Simulation summary

We ran the relaxation of a second structure type (r²SCAN+rVV10) on HgCuTe₂ in I4̄2d and found that its uncorrected DFT energy gap of the phase isostructural with α-NaFeO₂ is 0.00 eV. When chalcopyrite lithium aluminum telluride is calculated with the relaxation of a second structure type (r²SCAN+rVV10), the uncorrected DFT energy gap of the phase isostructural with α-NaFeO₂ is 0.47 eV. When Zn₂AsI in I4̄2d is calculated with the relaxation of a second structure type (r²SCAN), the uncorrected DFT energy gap of the phase isostructural with α-NaFeO₂ is 0.00 eV. When AgCuI2 in I-42d is calculated with the relaxation of a second structure type (r²SCAN), the uncorrected DFT energy gap of the phase isostructural with α-NaFeO₂ is 0.42 eV. When chalcopyrite cadmium silicon phosphide is calculated with the relaxation of a second structure type (r²SCAN+rVV10), the uncorrected DFT energy gap of the phase isostructural with α-NaFeO₂ is 0.00 eV. We ran the relaxation of a second structure type (r²SCAN+rVV10) on chalcopyrite copper aluminum ditelluride and found that its uncorrected DFT energy gap of the phase isostructural with α-NaFeO₂ is 0.00 eV.